* diamond cubic Si in Fd-3m, Ga on a lattice site complexed with an interstitial C atom, net spin moment: 1 μB for charge 0, 0 μB for charge -1, metastable defect configuration for charge -1: DD-r2SCAN transition level above valence band (0/-1) 1.03 eV, transition level below conduction band (0/-1) 0.12 eV
* dissociative electron attachment to gas-phase ZnF(OH) yielding F⁻ and Zn(OH): CCSD(T)//ωB97X-D3(BJ) (remark: not checked against measurements) thermochemical threshold energy at 0 K 2.03 eV
* gaseous B(NMe2)2, name: bis(dimethylamido)boron: ωB97M-V without VV10//ωB97X-D3(BJ) dipole moment 1.56 D
* H interstitial in amorphous Ga-Zn-O (Ga:Zn = 1:2), simulation cell of 156 atoms, sample ID 3, Fermi level at the conduction band bottom, energies vs. ½H<sub>2</sub>: HISS (remark: a learned potential made the glass; not checked against measurements; includes a lasting rearrangement of the glass) formation energy at the most stable site (charge -1, as a hydroxyl beside two trapped electrons) 0.05 eV
* the reaction SiH3OC(CH3)(CHC(CH3)(O))* → acac* + SiH3* on Ni(111), acac: acetylacetonate: harmonic transition-state theory on RPBE//rev-vdW-DF2 (remark: a lower, chelated state may have been missed; the path may rise further; it probably has a faster way to split; only an estimate, as no saddle converged; the reactant is unbound in this method, so this means little) log10 of the forward rate constant in s⁻¹ (200 °C) 5.9, log10 of the forward rate constant in s⁻¹ (300 °C) 6.9, log10 of the forward rate constant in s⁻¹ (400 °C) 7.6
* adsorbate-free Si(001)-(2×1) strained biaxially by −3.0% in the surface plane, reaction Ge (second layer) + Si (top layer) → Ge (top layer) + Si (second layer) (direct exchange between the top two layers; the two bonded atoms swap places directly, with no adatom or vacancy to help), lateral cell area of 2.22 nm²: transition-state theory on RPBE//r2SCAN+rVV10 (remark: not checked against measurements; a bare dimer is flat rather than buckled in some state) log10 of the rate constant of crossing the barrier in s⁻¹ (400 °C) 5.6, log10 of the rate constant of crossing the barrier in s⁻¹ (600 °C) 7.4, log10 of the rate constant of crossing the barrier in s⁻¹ (800 °C) 8.6, log10 of the rate constant of crossing the barrier in s⁻¹ (1000 °C) 9.4
* amorphous indium gallium zinc oxide with an atomic ratio of In:Ga:Zn = 1:1:4, In atom (bonded to 5 O and 1 H; to 5 O without the defect; 1.91 Å from the defect) at interstitial H (charge -1; as H on metal; nearest metals Zn at 1.7 Å, In at 1.9 Å, Zn at 2.5 Å, In at 2.9 Å and Zn at 3.2 Å): LAK on r2SCAN geometries (remark: such values missed their lab check, which had only other elements; a learned potential made the glass; usually not the lowest form at this charge) quadrupole coupling C_Q of ¹¹⁵In 155 MHz
* Al3Sc in Pm-3m, interstitial Cl, most stable site, Cl next to 4 Al and 2 Sc, host Al displaced off the lattice sites, Cl taken from Cl2 gas: r2SCAN (remark: not checked against measurements) solution energy (without zero-point energy) 3.34 eV, solution energy (with zero-point energy) 3.36 eV